compound, case, functional, length of the shortest adsorbate-to-surface O-Cu bond [Å]
CH3COOH(ads) on clean Cu(110), 0.93 intact molecules per nm², vdW-DF2, 2.15